[PBEsol (partly with r²SCAN force constants) + T-matrix and Boltzmann transport] wurtzite beryllia [P6₃mc], substitutional zinc impurity at the beryllium site (ZnBe), neutral, defect concentration 1 × 10²⁰ cm⁻³ (remark: the same calculation in r2SCAN missed its lab check): average phonon-defect relaxation rate 1/τ at 3 THz, mass mismatch only = 3.5 ns⁻¹, average phonon-defect relaxation rate 1/τ at 4 THz, mass mismatch only = 20 ns⁻¹, average phonon-defect relaxation rate 1/τ at 6 THz, mass mismatch only = 340 ns⁻¹, average phonon-defect relaxation rate 1/τ at 8 THz, mass mismatch only = 100 ns⁻¹, average phonon-defect relaxation rate 1/τ at 12 THz, mass mismatch only = 57 ns⁻¹, average phonon-defect relaxation rate 1/τ at 16 THz, mass mismatch only = 75 ns⁻¹
[r²SCAN + T-matrix and Boltzmann transport] zinc blende GeSi, substitutional rhenium impurity at the germanium site (ReGe), ordered model, q = -1, n_def = 1×10²⁰ cm⁻³, without phonon-carrier scattering (remark: this method missed its lab check on dopants that give free carriers; the real, disordered material conducts heat much less well): average phonon-defect relaxation rate 1/τ at 0.5 THz, mass mismatch only = 0.025 ns⁻¹, average phonon-defect relaxation rate 1/τ at 1 THz, mass mismatch only = 0.53 ns⁻¹, average phonon-defect relaxation rate 1/τ at 1.5 THz, mass mismatch only = 4.8 ns⁻¹, average phonon-defect relaxation rate 1/τ at 2 THz, mass mismatch only = 58 ns⁻¹, average phonon-defect relaxation rate 1/τ at 3 THz, mass mismatch only = 56 ns⁻¹, average phonon-defect relaxation rate 1/τ at 4 THz, mass mismatch only = 36 ns⁻¹
[r²SCAN + T-matrix and Boltzmann transport] diamond (carbon), indium on a lattice site (InC), N_defect = 1e20 cm^-3, charge state -1, free-carrier scattering omitted (remark: this method missed its lab check on dopants that give free carriers): average phonon-defect relaxation rate 1/τ at 4 THz, mass mismatch only = 5.6 ns⁻¹, average phonon-defect relaxation rate 1/τ at 6 THz, mass mismatch only = 93 ns⁻¹, average phonon-defect relaxation rate 1/τ at 8 THz, mass mismatch only = 930 ns⁻¹, average phonon-defect relaxation rate 1/τ at 12 THz, mass mismatch only = 110 ns⁻¹, average phonon-defect relaxation rate 1/τ at 16 THz, mass mismatch only = 61 ns⁻¹, average phonon-defect relaxation rate 1/τ at 24 THz, mass mismatch only = 76 ns⁻¹
[r²SCAN + T-matrix and Boltzmann transport] zinc blende silicon carbide, substitutional lanthanum impurity at the silicon site (LaSi), neutral charge state, 1 unpaired electron, defect concentration 1 × 10²⁰ cm⁻³ (remark: this method missed its lab check; leaves out scattering by the defect's spin or reorientation): average phonon-defect relaxation rate 1/τ at 2 THz, mass mismatch only = 1.4 ns⁻¹, average phonon-defect relaxation rate 1/τ at 3 THz, mass mismatch only = 13 ns⁻¹, average phonon-defect relaxation rate 1/τ at 4 THz, mass mismatch only = 120 ns⁻¹, average phonon-defect relaxation rate 1/τ at 6 THz, mass mismatch only = 240 ns⁻¹, average phonon-defect relaxation rate 1/τ at 8 THz, mass mismatch only = 74 ns⁻¹, average phonon-defect relaxation rate 1/τ at 12 THz, mass mismatch only = 60 ns⁻¹
[PBEsol (partly with r²SCAN force constants) + T-matrix and Boltzmann transport] α-gallium(III) oxide, substitutional zinc impurity at the gallium site (ZnGa), N_defect = 1e20 cm^-3, charge state -1, free-carrier scattering omitted (remark: the same calculation in r2SCAN missed its lab check on dopants that give free carriers): average phonon-defect relaxation rate 1/τ at 1.5 THz, mass mismatch only = 0.0011 ns⁻¹, average phonon-defect relaxation rate 1/τ at 2 THz, mass mismatch only = 0.0040 ns⁻¹, average phonon-defect relaxation rate 1/τ at 3 THz, mass mismatch only = 0.031 ns⁻¹, average phonon-defect relaxation rate 1/τ at 4 THz, mass mismatch only = 0.24 ns⁻¹, average phonon-defect relaxation rate 1/τ at 6 THz, mass mismatch only = 0.42 ns⁻¹, average phonon-defect relaxation rate 1/τ at 8 THz, mass mismatch only = 0.54 ns⁻¹
[HSE06 (partly with r²SCAN force constants) + T-matrix and Boltzmann transport] c-boron arsenide, substitutional chlorine impurity at the arsenic site (ClAs), charge q = 0, 2S = 2, n_def = 1×10²⁰ cm⁻³ (remark: the same calculation in r2SCAN missed its lab check; leaves out scattering by the defect's spin or reorientation; from a small supercell, whose images affect the defect strongly): average phonon-defect relaxation rate 1/τ at 1.5 THz, mass mismatch only = 0.057 ns⁻¹, average phonon-defect relaxation rate 1/τ at 2 THz, mass mismatch only = 0.18 ns⁻¹, average phonon-defect relaxation rate 1/τ at 3 THz, mass mismatch only = 0.96 ns⁻¹, average phonon-defect relaxation rate 1/τ at 4 THz, mass mismatch only = 3.7 ns⁻¹, average phonon-defect relaxation rate 1/τ at 6 THz, mass mismatch only = 27 ns⁻¹, average phonon-defect relaxation rate 1/τ at 8 THz, mass mismatch only = 47 ns⁻¹
[r²SCAN + T-matrix and Boltzmann transport] gallium(III) arsenide, substitutional germanium impurity at the gallium site (GeGa), N_defect = 1e20 cm^-3, charge state +1, free-carrier scattering omitted (remark: this method missed its lab check on dopants that give free carriers): average phonon-defect relaxation rate 1/τ at 0.5 THz, mass mismatch only = 1.9e-05 ns⁻¹, average phonon-defect relaxation rate 1/τ at 1 THz, mass mismatch only = 0.00039 ns⁻¹, average phonon-defect relaxation rate 1/τ at 1.5 THz, mass mismatch only = 0.0032 ns⁻¹, average phonon-defect relaxation rate 1/τ at 2 THz, mass mismatch only = 0.027 ns⁻¹, average phonon-defect relaxation rate 1/τ at 3 THz, mass mismatch only = 0.073 ns⁻¹, average phonon-defect relaxation rate 1/τ at 4 THz, mass mismatch only = 0.012 ns⁻¹
[r²SCAN + T-matrix and Boltzmann transport] aluminum nitride, substitutional chlorine impurity at the nitrogen site (ClN), N_defect = 1e20 cm^-3, charge state +2, free-carrier scattering omitted (remark: this method missed its lab check on dopants that give free carriers): average phonon-defect relaxation rate 1/τ at 2 THz, mass mismatch only = 0.074 ns⁻¹, average phonon-defect relaxation rate 1/τ at 3 THz, mass mismatch only = 0.41 ns⁻¹, average phonon-defect relaxation rate 1/τ at 4 THz, mass mismatch only = 1.5 ns⁻¹, average phonon-defect relaxation rate 1/τ at 6 THz, mass mismatch only = 13 ns⁻¹, average phonon-defect relaxation rate 1/τ at 8 THz, mass mismatch only = 30 ns⁻¹, average phonon-defect relaxation rate 1/τ at 12 THz, mass mismatch only = 20 ns⁻¹
[PBEsol (partly with r²SCAN force constants) + T-matrix and Boltzmann transport] gallium(III) phosphide, substitutional oxygen impurity at the phosphorus site (OP), N_defect = 1e20 cm^-3, charge state +1, free-carrier scattering omitted (remark: the same calculation in r2SCAN missed its lab check on dopants that give free carriers; rough, as an atom is too loosely held to be harmonic): average phonon-defect relaxation rate 1/τ at 0.5 THz, mass mismatch only = 0.00050 ns⁻¹, average phonon-defect relaxation rate 1/τ at 1 THz, mass mismatch only = 0.0086 ns⁻¹, average phonon-defect relaxation rate 1/τ at 1.5 THz, mass mismatch only = 0.051 ns⁻¹, average phonon-defect relaxation rate 1/τ at 2 THz, mass mismatch only = 0.22 ns⁻¹, average phonon-defect relaxation rate 1/τ at 3 THz, mass mismatch only = 2.1 ns⁻¹
[HSE06 (partly with r²SCAN force constants) + T-matrix and Boltzmann transport] alpha-aluminum oxide, substitutional phosphorus impurity at the oxygen site (PO), q = +5, P relaxed off-site to a vacancy–interstitial-like geometry, no electron–phonon scattering, defect density 1e20 cm⁻³ (remark: the same calculation in r2SCAN missed its lab check on dopants that give free carriers): average phonon-defect relaxation rate 1/τ at 2 THz, mass mismatch only = 0.022 ns⁻¹, average phonon-defect relaxation rate 1/τ at 3 THz, mass mismatch only = 0.12 ns⁻¹, average phonon-defect relaxation rate 1/τ at 4 THz, mass mismatch only = 0.43 ns⁻¹, average phonon-defect relaxation rate 1/τ at 6 THz, mass mismatch only = 3.2 ns⁻¹, average phonon-defect relaxation rate 1/τ at 8 THz, mass mismatch only = 11 ns⁻¹, average phonon-defect relaxation rate 1/τ at 12 THz, mass mismatch only = 26 ns⁻¹
[HSE06 (partly with r²SCAN force constants) + T-matrix and Boltzmann transport] c-boron nitride, substitutional oxygen impurity at the nitrogen site (ON), N_defect = 1e20 cm^-3, charge state +1, free-carrier scattering omitted (remark: the same calculation in r2SCAN missed its lab check on dopants that give free carriers): average phonon-defect relaxation rate 1/τ at 3 THz, mass mismatch only = 0.00054 ns⁻¹, average phonon-defect relaxation rate 1/τ at 4 THz, mass mismatch only = 0.0017 ns⁻¹, average phonon-defect relaxation rate 1/τ at 6 THz, mass mismatch only = 0.0094 ns⁻¹, average phonon-defect relaxation rate 1/τ at 8 THz, mass mismatch only = 0.033 ns⁻¹, average phonon-defect relaxation rate 1/τ at 12 THz, mass mismatch only = 0.23 ns⁻¹, average phonon-defect relaxation rate 1/τ at 16 THz, mass mismatch only = 1.2 ns⁻¹
[r²SCAN + T-matrix and Boltzmann transport] magnesia, substitutional niobium impurity at the magnesium site (NbMg), charge q = 0, 2S = 3, n_def = 1×10²⁰ cm⁻³ (remark: this method missed its lab check; leaves out scattering by the defect's spin or reorientation): average phonon-defect relaxation rate 1/τ at 2 THz, mass mismatch only = 1.0 ns⁻¹, average phonon-defect relaxation rate 1/τ at 3 THz, mass mismatch only = 9.5 ns⁻¹, average phonon-defect relaxation rate 1/τ at 4 THz, mass mismatch only = 100 ns⁻¹, average phonon-defect relaxation rate 1/τ at 6 THz, mass mismatch only = 100 ns⁻¹, average phonon-defect relaxation rate 1/τ at 8 THz, mass mismatch only = 31 ns⁻¹, average phonon-defect relaxation rate 1/τ at 12 THz, mass mismatch only = 20 ns⁻¹
[HSE06 (partly with r²SCAN force constants) + T-matrix and Boltzmann transport] ZnInGaO4 [R3m], Sn on Ga's site, ordered model, charge +1, no free-carrier scattering, 1e20 defects/cm³ (remark: the same calculation in r2SCAN missed its lab check on dopants that give free carriers; the real, disordered material conducts heat much less well): average phonon-defect relaxation rate 1/τ at 0.5 THz, mass mismatch only = 0.0027 ns⁻¹, average phonon-defect relaxation rate 1/τ at 1 THz, mass mismatch only = 0.044 ns⁻¹, average phonon-defect relaxation rate 1/τ at 1.5 THz, mass mismatch only = 0.25 ns⁻¹, average phonon-defect relaxation rate 1/τ at 2 THz, mass mismatch only = 0.85 ns⁻¹, average phonon-defect relaxation rate 1/τ at 3 THz, mass mismatch only = 1.6 ns⁻¹, average phonon-defect relaxation rate 1/τ at 4 THz, mass mismatch only = 21 ns⁻¹
[PBEsol (partly with r²SCAN force constants) + T-matrix and Boltzmann transport] gallium(III) nitride, substitutional copper impurity at the gallium site (CuGa), charge state -1, 1 unpaired electron, free-carrier scattering neglected, defect concentration 1 × 10²⁰ cm⁻³ (remark: the same calculation in r2SCAN missed its lab check on dopants that give free carriers; leaves out scattering by the defect's spin or reorientation; sensitive to a small gap between the defect's levels): average phonon-defect relaxation rate 1/τ at 1 THz, mass mismatch only = 0.00038 ns⁻¹, average phonon-defect relaxation rate 1/τ at 1.5 THz, mass mismatch only = 0.0020 ns⁻¹, average phonon-defect relaxation rate 1/τ at 2 THz, mass mismatch only = 0.0067 ns⁻¹, average phonon-defect relaxation rate 1/τ at 3 THz, mass mismatch only = 0.042 ns⁻¹, average phonon-defect relaxation rate 1/τ at 4 THz, mass mismatch only = 0.25 ns⁻¹, average phonon-defect relaxation rate 1/τ at 6 THz, mass mismatch only = 1.2 ns⁻¹
[PBEsol (partly with r²SCAN force constants) + T-matrix and Boltzmann transport] wurtzite ZnO [P63mc], P on O's site, charge -1, no free-carrier scattering, 1e20 defects/cm³ (remark: the same calculation in r2SCAN missed its lab check on dopants that give free carriers; the change in the bonds probably reaches beyond the atoms calculated): average phonon-defect relaxation rate 1/τ at 1.5 THz, mass mismatch only = 0.047 ns⁻¹, average phonon-defect relaxation rate 1/τ at 2 THz, mass mismatch only = 0.16 ns⁻¹, average phonon-defect relaxation rate 1/τ at 3 THz, mass mismatch only = 1.1 ns⁻¹, average phonon-defect relaxation rate 1/τ at 4 THz, mass mismatch only = 0.77 ns⁻¹
[HSE06 (partly with r²SCAN force constants) + T-matrix and Boltzmann transport] zinc-blende GaSb [F-43m], Al on Ga's site, neutral, 1e20 defects/cm³ (remark: the same calculation in r2SCAN missed its lab check): average phonon-defect relaxation rate 1/τ at 0.5 THz, mass mismatch only = 0.0061 ns⁻¹, average phonon-defect relaxation rate 1/τ at 1 THz, mass mismatch only = 0.12 ns⁻¹, average phonon-defect relaxation rate 1/τ at 1.5 THz, mass mismatch only = 1.5 ns⁻¹, average phonon-defect relaxation rate 1/τ at 2 THz, mass mismatch only = 8.6 ns⁻¹, average phonon-defect relaxation rate 1/τ at 3 THz, mass mismatch only = 6.2 ns⁻¹
[HSE06 (partly with r²SCAN force constants) + T-matrix and Boltzmann transport] indium(III) nitride, substitutional phosphorus impurity at the indium site (PIn), N_defect = 1e20 cm^-3, charge state +2, free-carrier scattering omitted (remark: the same calculation in r2SCAN missed its lab check on dopants that give free carriers): average phonon-defect relaxation rate 1/τ at 0.5 THz, mass mismatch only = 0.0093 ns⁻¹, average phonon-defect relaxation rate 1/τ at 1 THz, mass mismatch only = 0.14 ns⁻¹, average phonon-defect relaxation rate 1/τ at 1.5 THz, mass mismatch only = 0.67 ns⁻¹, average phonon-defect relaxation rate 1/τ at 2 THz, mass mismatch only = 2.0 ns⁻¹, average phonon-defect relaxation rate 1/τ at 3 THz, mass mismatch only = 16 ns⁻¹, average phonon-defect relaxation rate 1/τ at 4 THz, mass mismatch only = 42 ns⁻¹
[PBEsol (partly with r²SCAN force constants) + T-matrix and Boltzmann transport] silicon, manganese on a lattice site (MnSi), charge q = 0, 2S = 3, n_def = 1×10²⁰ cm⁻³ (remark: the same calculation in r2SCAN missed its lab check; leaves out scattering by the defect's spin or reorientation; rough, as its electronic state depends on the k-points; rough, as an atom is too loosely held to be harmonic): average phonon-defect relaxation rate 1/τ at 1 THz, mass mismatch only = 0.032 ns⁻¹, average phonon-defect relaxation rate 1/τ at 1.5 THz, mass mismatch only = 0.19 ns⁻¹, average phonon-defect relaxation rate 1/τ at 2 THz, mass mismatch only = 0.79 ns⁻¹, average phonon-defect relaxation rate 1/τ at 3 THz, mass mismatch only = 18 ns⁻¹, average phonon-defect relaxation rate 1/τ at 4 THz, mass mismatch only = 34 ns⁻¹, average phonon-defect relaxation rate 1/τ at 6 THz, mass mismatch only = 20 ns⁻¹
[PBEsol (partly with r²SCAN force constants) + T-matrix and Boltzmann transport] monoclinic hafnia, substitutional tin impurity at the hafnium site (SnHf), N_defect = 1e20 cm^-3, charge state -2, free-carrier scattering omitted (remark: the same calculation in r2SCAN missed its lab check on dopants that give free carriers; the host's anharmonic force constants fit less well than usual): average phonon-defect relaxation rate 1/τ at 1.5 THz, mass mismatch only = 0.14 ns⁻¹, average phonon-defect relaxation rate 1/τ at 2 THz, mass mismatch only = 0.50 ns⁻¹, average phonon-defect relaxation rate 1/τ at 3 THz, mass mismatch only = 3.5 ns⁻¹, average phonon-defect relaxation rate 1/τ at 4 THz, mass mismatch only = 15 ns⁻¹, average phonon-defect relaxation rate 1/τ at 6 THz, mass mismatch only = 25 ns⁻¹, average phonon-defect relaxation rate 1/τ at 8 THz, mass mismatch only = 28 ns⁻¹
[r²SCAN + T-matrix and Boltzmann transport] aluminum antimonide, substitutional germanium impurity at the antimony site (GeSb), N_defect = 1e20 cm^-3, charge state -1, free-carrier scattering omitted (remark: this method missed its lab check on dopants that give free carriers): average phonon-defect relaxation rate 1/τ at 0.5 THz, mass mismatch only = 0.011 ns⁻¹, average phonon-defect relaxation rate 1/τ at 1 THz, mass mismatch only = 0.20 ns⁻¹, average phonon-defect relaxation rate 1/τ at 1.5 THz, mass mismatch only = 1.6 ns⁻¹, average phonon-defect relaxation rate 1/τ at 2 THz, mass mismatch only = 7.8 ns⁻¹, average phonon-defect relaxation rate 1/τ at 3 THz, mass mismatch only = 36 ns⁻¹
[HSE06 (partly with r²SCAN force constants) + T-matrix and Boltzmann transport] diamond-cubic Ge [Fd-3m], Ca on Ge's site, charge -2, Ca relaxed off the site, like an interstitial beside a vacancy, no free-carrier scattering, 1e20 defects/cm³ (remark: the same calculation in r2SCAN missed its lab check on dopants that give free carriers; from a small supercell, whose images affect the defect strongly): average phonon-defect relaxation rate 1/τ at 0.5 THz, mass mismatch only = 0.0021 ns⁻¹, average phonon-defect relaxation rate 1/τ at 1 THz, mass mismatch only = 0.035 ns⁻¹, average phonon-defect relaxation rate 1/τ at 1.5 THz, mass mismatch only = 0.22 ns⁻¹, average phonon-defect relaxation rate 1/τ at 2 THz, mass mismatch only = 1.5 ns⁻¹, average phonon-defect relaxation rate 1/τ at 3 THz, mass mismatch only = 8.4 ns⁻¹, average phonon-defect relaxation rate 1/τ at 4 THz, mass mismatch only = 8.9 ns⁻¹
[HSE06 (partly with r²SCAN force constants) + T-matrix and Boltzmann transport] monoclinic zirconium dioxide [P2₁/c], substitutional carbon impurity at the zirconium site (CZr), zero net charge, vacancy-interstitial-type complex with carbon off-center, concentration 1x10^20 cm^-3 (remark: the same calculation in r2SCAN missed its lab check; the host's anharmonic force constants fit less well than usual): average phonon-defect relaxation rate 1/τ at 1.5 THz, mass mismatch only = 0.32 ns⁻¹, average phonon-defect relaxation rate 1/τ at 2 THz, mass mismatch only = 0.97 ns⁻¹, average phonon-defect relaxation rate 1/τ at 3 THz, mass mismatch only = 5.0 ns⁻¹, average phonon-defect relaxation rate 1/τ at 4 THz, mass mismatch only = 16 ns⁻¹, average phonon-defect relaxation rate 1/τ at 6 THz, mass mismatch only = 64 ns⁻¹, average phonon-defect relaxation rate 1/τ at 8 THz, mass mismatch only = 63 ns⁻¹
[r²SCAN + T-matrix and Boltzmann transport] zinc blende aluminium phosphide [F4̄3m], substitutional oxygen impurity at the phosphorus site (OP), 1E20 defects/cm3 of charge +1, O relaxes away from the ideal site, phonon scattering by carriers not included (remark: this method missed its lab check on dopants that give free carriers): average phonon-defect relaxation rate 1/τ at 1 THz, mass mismatch only = 0.010 ns⁻¹, average phonon-defect relaxation rate 1/τ at 1.5 THz, mass mismatch only = 0.053 ns⁻¹, average phonon-defect relaxation rate 1/τ at 2 THz, mass mismatch only = 0.18 ns⁻¹, average phonon-defect relaxation rate 1/τ at 3 THz, mass mismatch only = 1.2 ns⁻¹, average phonon-defect relaxation rate 1/τ at 4 THz, mass mismatch only = 5.7 ns⁻¹, average phonon-defect relaxation rate 1/τ at 6 THz, mass mismatch only = 15 ns⁻¹
[PBEsol (partly with r²SCAN force constants) + T-matrix and Boltzmann transport] bixbyite In2O3 [Ia-3], Na on In's site, C2-symmetric In site, neutral, 1e20 defects/cm³ (remark: the same calculation in r2SCAN missed its lab check): average phonon-defect relaxation rate 1/τ at 0.5 THz, mass mismatch only = 0.011 ns⁻¹, average phonon-defect relaxation rate 1/τ at 1 THz, mass mismatch only = 0.16 ns⁻¹, average phonon-defect relaxation rate 1/τ at 1.5 THz, mass mismatch only = 0.74 ns⁻¹, average phonon-defect relaxation rate 1/τ at 2 THz, mass mismatch only = 2.2 ns⁻¹, average phonon-defect relaxation rate 1/τ at 3 THz, mass mismatch only = 9.7 ns⁻¹, average phonon-defect relaxation rate 1/τ at 4 THz, mass mismatch only = 32 ns⁻¹